## amorphous Al2O3 with 7.2 OH per nm², reaction Mo(CO)6 → Mo(CO)5* + CO at a full inhibitor layer of butylphosphonic acid (bound by BuPO3H2 + OH* → PC4H10O3* + H2O; 5.4 per nm²), less one molecule per cell,, 1.11 nm² cell, gas at 10 Pa
transition-state theory on optB88-vdW//r2SCAN+rVV10 results
remark: not checked against measurements; from a constrained structure, not a true saddle; one patch of a glass that a learned potential made; the reference layer relaxed to a lower form; the slab has a lower form; with estimated vibrations
log10 of the forward rate constant from the adsorbed state (s⁻¹) at 250 °C: -37.7

## α-SnO, Ar interstitial, using elemental reference phases for the atomic chemical potentials
rev-vdW-DF2 with HSE06 band edges results
remark: an unsure finite-size correction; a lower state may be missing; not converged with the cell's size; not checked against measurements
energy of defect formation with the Fermi level at the gap centre: 4.22 eV
ground-state defect charge for EF − EV = Eg/2: 0.00 e

## interstitial O in a stack of amorphous SiO2 between Mo(110) electrodes with 1.8 more O per nm², d = 1.2 Å from the electrode's outermost plane, interface 1, 8.9×10¹³ cm^-2
hybrid DFT (HSE06) results
remark: one site in one model; not checked against measurements
formation energy with EF at the electrode Fermi level, relative to O2 molecules: -3.96 eV

## SiO2 on the polar faces of 4H-SiC (model 4), C atom (bonded to 3 Si at 1.79 to 1.80 Å; 2.0 Å from the defect's centre; 3.1 Å into the 4H-SiC from the interface at the C face (000-1) of 4H-SiC) at a Si vacancy (charge -2; spin moment 2 μB; 3.9 Å into the 4H-SiC from the interface at the C face (000-1) of 4H-SiC) in a stack
r2SCAN ΔSCF on HSE06 geometries results
remark: atoms' shifts narrowly missed their lab check; one small model of the interface; the mean of any spin-split line
C 1s CLS vs. the same atom with the defect absent: -2.61 eV

## hydroxylated (0001) surface of wurtzite ZnO with 5.6 bridging OH groups per nm², surface Zn atom (bonded to 3 O, and to Cl of the adsorbate; 1.4 Å below the adsorbate-free surface's top heavy atom) beside the adsorbed product of the step O-H* + AlCl3 → O-AlCl2* + HCl, adsorbate coverage of 0.92 per nm²
r2SCAN ΔSCF on r2SCAN+rVV10 geometries results
remark: its lab check passed, but had no case like this; the slab has an unscreened polarization field; the slab's own field lowers the top's lines by roughly 0.2 eV against the substrate's; the product may have lower forms
Zn 2p3/2 chemical shift referenced to the substrate's own Zn 2p3/2 line: 0.44 eV
Zn 2p3/2 initial-state shift vs. the substrate line: 0.40 eV

## CHCCHCCH* + O* → CHCCHCC* + OH* on Ru(0001)
rev-vdW-DF2 results
breaking C-H bond distance at the TS: 1.46 angstrom
H–O distance in the transition state, forming bond: 1.22 angstrom
transition-state imaginary-mode wavenumber with immobile slab atoms, sign dropped: 1587 cm⁻¹
net Bader charge of the adsorbate at the transition state: -1.67 e
zero-point vibrational energy correction to the forward reaction barrier: -0.14 eV

## Al-substituted rutile TiO2 (16-f.u. supercell, 4 Al_Ti, 2 oxygen vacancies), most stable ordering identified (C2/m), optimized at zero stress
r2SCAN+rVV10 results
remark: not checked against measurements
oxygen character of the valence-band-edge states: 0.99
Ti weight at the conduction band minimum (CBM): 0.89
O weight at the conduction band minimum (CBM): 0.10

## reaction SiH(NH2)(g) → Si(NH2)(g) + H(g)
CCSD(T)//ωB97X-D3(BJ) results
remark: not checked against measurements
0 K bond dissociation energy: 3.20 eV

## (Al, Nb) co-doped monoclinic HfO2 (P21/c) with 3.12% Al and 3.12% Nb on the cation sites, zero stress, one Hf30AlNbO64 special quasirandom structure (SQS)
r2SCAN+rVV10 results
remark: not checked against measurements
energy difference from the polar Pca2_1 phase, E − E(Pca2_1): -47.7 meV per formula unit

## Pca2_1 ZrO2 (001) slab in vacuum (6 cation layers), polar c axis, 2 H2O adsorbed on each surface per 27 Å² cell, surfaces labeled by the as-cut polarization
r2SCAN on r2SCAN+rVV10 geometries results
remark: the same calculation in r2SCAN+rVV10 missed its lab check; the film left that phase as it relaxed, and what it became depends on the search; rough, as the bare film leaves this phase
adsorption energy per H2O relative to the bare film (negative if favorable): -1.494 eV

## adlayer of cod on Si-terminated PtSi(011) (axes b < a < c), 1.58 nm² cell, cod: 1,5-cyclooctadiene
r2SCAN+rVV10//rev-vdW-DF2 results
remark: not checked against measurements; may be too high, as it was run without spin
ΔE_ads per adsorbate (mean, 0.6 nm^-2, negative = exothermic): -2.28 eV
ΔE_ads per adsorbate (mean, 1.9 nm^-2, negative = exothermic): -2.30 eV
ΔE_ads per adsorbate (mean, 2.5 nm^-2, negative = exothermic): -2.32 eV
ΔE_ads per adsorbate (mean, 3.2 nm^-2, negative = exothermic): -1.90 eV

## free-standing 2H-MoS2 monolayer with one Mo atom replaced by vanadium and one H atom adsorbed beside it
hybrid DFT (HSE06) results
remark: a hybrid suits the metal reservoir poorly; a lower bound, as the guest's own compounds aren't counted; not checked against measurements
defect formation energy (DFE) for charge state 0 (Mo-rich, V source: bcc V, H source: H2 gas): 0.23 eV
defect formation energy (DFE) for charge state 0 (S-rich, V source: bcc V, H source: H2 gas): -2.69 eV

## bare Mo(110), reaction Ru(tmm)(CO)3 → Ru(tmm)(CO)2* + CO* (Ru(tmm)(CO)3 = tricarbonyl(trimethylenemethane)ruthenium) at a full inhibitor layer of trimethoxy(propyl)silane (bound by Si(nPr)(OMe)3 → SiC5H13O2* + CH2O* + ½ H2; 2.0 per nm²), 1.54 nm² cell
r2SCAN+rVV10 results
remark: not checked against measurements; from a constrained structure, not a true saddle; the inhibitors move aside, over an unknown barrier; the top may be a constrained point on the way into the layer
ETS − E(separated reactants): 0.44 eV
change in transition-state energy due to the inhibitor (inhibited − uninhibited, most favorable site on each): 5.79 eV

## amorphous InGaZn4O7 capped with amorphous Al2O3, Al atom (bonded to 5 O at 1.79 to 2.07 Å; 2.0 Å from the defect's centre; 1.8 Å into the amorphous Al2O3 from the interface) at an O vacancy with added 2 H (charge +4; 0.1 Å into the amorphous InGaZn4O7 from the interface) in a stack
PBEsol ΔSCF on HSE06 geometries results
remark: atoms' shifts narrowly missed their lab check; one small model of the interface; includes a wider rearrangement of the stack; the passivant doesn't stay bonded at the defect; the frozen core made Al's shifts 12% off in test molecules
Al 2p CLS vs. the same atom with the defect absent: 1.78 eV
Al 2p core-level shift in the initial-state approximation, with respect to the same atom in the absence of the defect: 1.87 eV
Al 2p chemical shift due to final-state effects, relative to the same atom in the defect-free system: -0.09 eV

## (2,4-dimethylpentadienyl)(ethylcyclopentadienyl)ruthenium adsorbed on W(110), with half a layer of O in threefold hollows (2×1), intact molecule, surface coverage 0.88 nm^-2
r2SCAN+rVV10 results
adsorption-induced deformation energy of the surface: 0.03 eV
adsorbate distortion energy: 0.14 eV
interaction energy between the distorted adsorbate and distorted surface: -1.30 eV
nonlocal dispersion component of E_ads: -0.88 eV

## gaseous AsH2I
PBE0-D3(BJ) results
coordination bond length As-H, central atom to ligand: 1.521 angstrom
coordination bond length As-I, central atom to ligand: 2.555 angstrom
IAO partial charge of the central As atom: 0.16 e
Bader charge of the central As atom: 0.76 e

## non-crystalline SiO2 with 4.1 surface OH groups per square nanometer, reaction O-H* + AlMe2(OiPr) → O-AlMe2* + iPrOH (AlMe2(OiPr) = isopropoxodimethylaluminium) at a full inhibitor layer of acetic acid (bound by AcOH + OH* → C2H3O2* + H2O; 3.4 per nm²), less one molecule per cell,, 1.45 nm² periodic slab, gas held at 10 Pa
transition-state theory on ωB97M-V//r2SCAN+rVV10 results
remark: not checked against measurements; one patch of a glass that a learned potential made; the slab has a lower form; with estimated vibrations
Ea(from adsorbed state, 250 °C) in the Arrhenius rate law: 0.46 eV
log10 of the forward rate constant from the adsorbed state (s⁻¹) at 250 °C: 8.6
log10 of the backward rate constant (s⁻¹) at 250 °C: 3.6
EA (Arrhenius) for volatile product desorption at 250 °C: 0.99 eV
log10[k_des(product) (s⁻¹)] at 250 °C: 7.4
log10 of the reactive sticking coefficient at 250 °C: 0.0

## gaseous CHClI2⁺, doublet, rearranged, cation of: chlorodiiodomethane
ωB97X-D3(BJ) results
unpaired spin population on chlorine from Hirshfeld analysis: 0.00
Hirshfeld spin population on each I atom: 0.49

## bare Cu(111), S atom (bonded to 2 C, and to Cu of the surface) of intact adsorbed thiophene, coverage 1.14 per nm²
RPBE ΔSCF on r2SCAN+rVV10 geometries results
remark: not checked against measurements
core-level S 2p3/2 binding-energy shift (relative to S bonded to 2 C in gaseous thiophene, after adding the adsorbate-free surface's work function): -0.96 eV

## reaction WOBr4(g) + e⁻ → WOBr3⁻(g) + Br(g)
PBE0-D3(BJ)//ωB97X-D3(BJ) results
remark: not checked against measurements
reaction threshold energy from thermochemistry at 0 K: -0.31 eV

## rutile SnO2 [#136], tin monovacancy (V_Sn), N_defect = 1e20 cm^-3, charge state -4, free-carrier scattering omitted
HSE06 (partly with r2SCAN force constants) + T-matrix and Boltzmann transport results
remark: the same calculation in r2SCAN missed its lab check on dopants that give free carriers; the defect's scattering is probably a little low; the change in the bonds probably reaches beyond the atoms calculated; a lower structure may have been missed; this charge state may not be the stable one
⟨τph-def⁻¹⟩ at 1.5 THz: 8.0 ns⁻¹
⟨τph-def⁻¹⟩ at 2 THz: 32 ns⁻¹
⟨τph-def⁻¹⟩ at 3 THz: 130 ns⁻¹
⟨τph-def⁻¹⟩ at 4 THz: 140 ns⁻¹
⟨τph-def⁻¹⟩ at 6 THz: 240 ns⁻¹
⟨τph-def⁻¹⟩ at 8 THz: 140 ns⁻¹

## BH3* + Cl* → BH2* + HCl* on Rh(111) predosed to 4.0 Cl per nm², simulation cell of 1.01 nm² in the surface plane
harmonic transition-state theory on r2SCAN+rVV10//rev-vdW-DF2 results
remark: the same calculation in rev-vdW-DF2 missed its lab check on clean surfaces' barriers; an adsorbed state may be short-lived; only an estimate, as no saddle converged; the slab's lower magnetic state isn't used
common logarithm of the rate constant of the back reaction in s⁻¹ per site, at 300 °C and unit coverages: 11.6

## D022 VNi3
r2SCAN + Boltzmann transport with electron-phonon scattering results
remark: this method missed its lab check on Hall coefficients for a constant mean free path
295 K ordinary Hall coeff. (low field, B along a, − for electrons, + for holes): 2.07 ×10⁻¹⁰ m³/C
ordinary part of the weak-field Hall coefficient at 295 K for H//c (RH < 0 if electron-like): 2.48 ×10⁻¹⁰ m³/C
orientationally averaged weak-field ordinary Hall coefficient at 295 K: 2.20 ×10⁻¹⁰ m³/C
lattice-scattering-limited Hall mobility at 295 K based on averages over directions: 16 cm²/(V s)

## free pair of neutral iridium and gold atoms, lowest state identified, negative values mean the gold end is negative
scalar-relativistic r2SCAN results
electric dipole moment μ(r = 0.45 Å): 0.12 D
electric dipole moment μ(r = 0.5 Å): -0.72 D
electric dipole moment μ(r = 0.6 Å): -0.42 D
electric dipole moment μ(r = 0.7 Å): -0.56 D
electric dipole moment μ(r = 0.8 Å): -1.36 D
electric dipole moment μ(r = 0.9 Å): 1.14 D

## reaction Mo(C6H6)* → Mo(cyclo[CCHCHCHCHCH])* + H* on Si-terminated Mo3Si(110)
harmonic transition-state theory on RPBE//rev-vdW-DF2 results
log10 of the rate constant of the forward reaction in s⁻¹ at 200 °C: -5.6
log10 of the rate constant of the forward reaction in s⁻¹ at 300 °C: -2.5
log10 of the rate constant of the forward reaction in s⁻¹ at 400 °C: -0.2
common logarithm of the rate constant of the back reaction in s⁻¹ per site, at 300 °C and unit coverages: 4.7

## perovskite-type LaLuO3, film orientation: (001), biaxial strain: +2%, SG: P21/m
r2SCAN+rVV10 results
remark: not checked against measurements; 4f levels left out
oxygen character of the valence-band-edge states: 0.88
lutetium character of the valence-band-edge states: 0.07
lanthanum character of the valence-band-edge states: 0.05
La weight at the conduction band minimum (CBM): 0.73
Lu weight at the conduction band minimum (CBM): 0.25

## gaseous CHCNH2, N2 bath gas at 100 Pa, reactant at 10 Pa
unimolecular rate theory on PBE0-D3(BJ) results
remark: the same calculation in ωB97M-V missed its lab check on main-group rates; faster routes may be missing
log10 of the upper limit to the total single-step unimolecular decomposition rate in s⁻¹ at 100 °C: -32.0
log10 of the upper limit to the total single-step unimolecular decomposition rate in s⁻¹ at 200 °C: -22.2
log10 of the upper limit to the total single-step unimolecular decomposition rate in s⁻¹ at 300 °C: -15.9
log10 of the upper limit to the total single-step unimolecular decomposition rate in s⁻¹ at 400 °C: -11.6

## free pair of neutral helium and chromium atoms, lowest-lying state found, unrestricted orbitals
scalar-relativistic ωB97M-V results
remark: unlike r2SCAN's
net unpaired electron count at an internuclear distance of 1.4 Å: 4
net unpaired electron count at an internuclear distance of 1.5 Å: 4

## the gas-phase reaction Ru(dmap)3 + H2O → Ru(OH)(dmap)2 + Hdmap, dmap: 1-dimethylamino-2-propoxo
PBE0-D3(BJ) results
remark: not checked against measurements; the saddle lies below the separated products; the reactants first form a complex; the barrier from the reactants' complex may be much higher
one-step enthalpic barrier at 298 K, measured from the isolated reactants: -22.6 kJ mol⁻¹
single-step activation entropy from isolated reactants at T = 298 K, p = 1 bar: -146 J/(mol K)

## gas-phase reaction Cu3Cl3 → 3 CuCl
r2SCAN-D4//PBE0-D3(BJ) results
remark: not checked against measurements
ΔH_diss at 298 K: 599.7 kJ mol⁻¹

## amorphous In-Ga oxide (In:Ga = 2:1), O atom (bonded to 3 In and 1 Ga; 2.98 Å from the defect) at an O vacancy holding two H (charge 0; as two H on metals; the missing O was bonded to 4 In; nearest metals In at 2.1 Å, In at 2.2 Å, In at 2.6 Å, In at 2.6 Å and In at 3.5 Å)
LAK on r2SCAN geometries results
remark: such values missed their lab check; a learned potential made the glass
C_Q (e²qQ/h) of ¹⁷O: 1.86 MHz

## the aqueous cleavage of the Hf-N bond of Hf(NH2)3-NHHf(NH2)3 (a cluster model of a nitrogen-rich nitride of Hf) by H2O2 (keeping its O-O bond), 3 further explicit waters, etchant at 1 mol/L, a path on which the metal first binds the new group
LC-ωPBE-D3(BJ)/SMD//B3LYP-D4 results
remark: this method missed its lab check; rough, as its top isn't a saddle; the metal has fewer neighbors than in many solids, so may react far more easily than its film; the metal may hold too few waters; ωB97M-V's barriers on metals are below measured ones; forms with a further bridge, which can be much lower, were left out
ΔG‡(25 °C, largest rise from reactants or any earlier minimum, incl. off-path): 54.5 kJ mol⁻¹
log10 of the per-bond transition state theory rate in s⁻¹ at 25 °C in 1 M etchant: 3.2